First-principles data

We ran r2SCAN+rVV10 with HSE06 band edges on monolayer SnSe₂ stacked on monolayer HfSeS and found that its conduction band offset Ec(SnSe₂) − Ec(HfSeS) is -0.328 eV.

When monolayer PbFI stacked on monolayer HfSe₂ is calculated with r2SCAN+rVV10 with HSE06 band edges, the conduction band offset Ec(PbFI) − Ec(HfSe₂) is 0.527 eV.

We ran r2SCAN+rVV10 with HSE06 band edges on monolayer MoSi₂N₄ stacked on monolayer GeI₂ and found that its conduction band offset Ec(MoSi₂N₄) − Ec(GeI₂) is -0.013 eV.

We ran r2SCAN+rVV10 with HSE06 band edges on MoSeTe on WSSe and found that its conduction band offset Ec(MoSeTe) − Ec(WSSe) is -0.109 eV.

We ran r2SCAN+rVV10 with HSE06 band edges on monolayer WSi₂N₄ stacked on monolayer BiI₃ and found that its conduction band offset Ec(WSi₂N₄) − Ec(BiI₃) is 1.690 eV.

When monolayer ZnPS₃ stacked on monolayer InSe is calculated with r2SCAN+rVV10 with HSE06 band edges, the conduction band offset Ec(ZnPS₃) − Ec(InSe) is 0.737 eV.

We ran r2SCAN+rVV10 with HSE06 band edges on monolayer PtSTe stacked on monolayer TiNBr (remark: unreliable, as it has next to no gap) and found that its conduction band offset Ec(PtSTe) − Ec(TiNBr) is 0.860 eV.

We ran r2SCAN+rVV10 with HSE06 band edges on monolayer HfSSe stacked on monolayer InSe and found that its conduction band offset Ec(HfSSe) − Ec(InSe) is -0.699 eV.

We ran r2SCAN+rVV10 with HSE06 band edges on monolayer PtS₂ stacked on monolayer ZrSeS and found that its conduction band offset Ec(PtS₂) − Ec(ZrSeS) is 0.590 eV.

We ran r2SCAN+rVV10 with HSE06 band edges on WTeS on arsenene and found that its conduction band offset Ec(WTeS) − Ec(arsenene) is -0.742 eV.

We ran r2SCAN+rVV10 with HSE06 band edges on monolayer MoTe₂ stacked on monolayer PtSeS and found that its conduction band offset Ec(MoTe₂) − Ec(PtSeS) is 0.698 eV.

When monolayer SnSe stacked on monolayer MoSi₂N₄ is calculated with r2SCAN+rVV10 with HSE06 band edges, the conduction band offset Ec(SnSe) − Ec(MoSi₂N₄) is 0.484 eV.

When GeI2 on MoS2 is calculated with r2SCAN+rVV10 with HSE06 band edges, the conduction band offset Ec(GeI₂) − Ec(MoS₂) is 0.559 eV.

We ran r2SCAN+rVV10 with HSE06 band edges on monolayer PtSSe stacked on monolayer MoₓW₁₋ₓSe₂ (x = 0.75) and found that its conduction band offset Ec(PtSSe) − Ec(Mo₀.₇₅W₀.₂₅Se₂) is -0.117 eV.

When HgI2 on In2Se3-oct is calculated with r2SCAN+rVV10 with HSE06 band edges, the conduction band offset Ec(HgI₂) − Ec(In₂Se₃-oct) is 1.461 eV.

When WSe2 on MoSSe is calculated with r2SCAN+rVV10 with HSE06 band edges, the conduction band offset Ec(WSe₂) − Ec(MoSSe) is 0.122 eV.